{"compound": "a-SiO2 with OH coverage of 4.1 nm⁻²", "system": "N atom (in a molecule with no bond to the surface; bonded to 2 C and Si; accepting an H bond from O) of intact adsorbed trimethyl(pyrrolidino)silane, coverage 0.69 × 10¹⁴ cm⁻²", "method": "r²SCAN ΔSCF on r²SCAN+rVV10 geometries", "remark": "not checked against measurements; one small patch, and a learned potential made the glass; the surface is metastable, as it has a lower form; at best metastable, as a reacted form is lower", "core-level N 1s binding-energy shift (relative to N bonded to 2 C and Si in gaseous SiMe3(NC4H8)) [eV]": 0.90, "initial-state part of the N 1s shift (relative to N bonded to 2 C and Si in gaseous SiMe3(NC4H8)) [eV]": 1.70, "final-state (screening) part of the N 1s shift (relative to N bonded to 2 C and Si in gaseous SiMe3(NC4H8)) [eV]": -0.80}